DFT-r2SCAN predicts that orthorhombic OsSi2 (Cmce) has a density of 9.66 g/cm³, an energy above competing phases of -105 meV/atom and a cohesive energy of 6.27 eV/atom. Measurements on OsSi2 (Cmce) find a density of 9.66 g/cm³ (orthorhombic).
DFT-r2SCAN predicts that Zr2Mn12GaSn11 (P-6m2) has a density of 7.61 g/cm³, an energy above competing phases of 12 meV/atom, a cohesive energy of 3.57 eV/atom and a states at Fermi level of 0.62 per eV per atom.
DFT-r2SCAN predicts that orthorhombic Ba5Mn5O14 (Ama2) has a density of 6.03 g/cm³, an energy above competing phases of -1 meV/atom and a cohesive energy of 5.37 eV/atom.
r2SCAN+rVV10 gives rhombohedral BrSb2Te (R-3m) a density of 5.54 g/cm³, an energy above competing phases of 29 meV/atom and a cohesive energy of 2.66 eV/atom.
DFT-r2SCAN predicts that V4AlSn (Cmmm) has a density of 6.32 g/cm³, an energy above competing phases of 31 meV/atom, a cohesive energy of 4.45 eV/atom and a states at Fermi level of 0.82 per eV per atom.
DFT-r2SCAN gives t-HfO2 a density of 10.50 g/cm³, an energy above competing phases of 48 meV/atom and a cohesive energy of 7.77 eV/atom. In the lab, HfO2 (monoclinic, P21/c) shows a cohesive energy of 7.81 eV per atom (atomization enthalpy at 298 K, thermochemical cycle). In the lab, HfO2 (phase not stated) shows a density of 10.2 g/cm³.
r2SCAN+U gives SrMo2O4 (I41/amd) a density of 5.64 g/cm³ and an energy above competing phases of 46 meV/atom.
r2SCAN+U predicts that o-MnO3Tm has a density of 8.20 g/cm³ and an energy above competing phases of 30 meV/atom.